Mo (molybdenum) in No. 229, substitutional-interstitial Mn-N pair (Mn on the Mo site), separated by 3.52 Å, 2 host atoms adjacent to both, 6 Mo around N, 108-site supercell by DFT-r2SCAN → change in the relaxation volume on pairing 0.2 Å³, largest displacement of a host atom 0.37 Å, Bader charge of Mn 0.27 e, shortest Mn-Mo distance 2.74 Å, displacement of Mn off the lattice site 0.03 Å, Bader charge of N -1.51 e
Ru (ruthenium) in No. 194, substitutional-interstitial Mo-C pair (Mo on the Ru site), separated by 3.60 Å, 2 host atoms adjacent to both, 6 Ru around C, 96-site supercell by DFT-r2SCAN → change in the relaxation volume on pairing -0.1 Å³, largest displacement of a host atom 0.12 Å, Bader charge of Mo 0.82 e, shortest Mo-Ru distance 2.63 Å, displacement of Mo off the lattice site 0.03 Å, Bader charge of C -0.84 e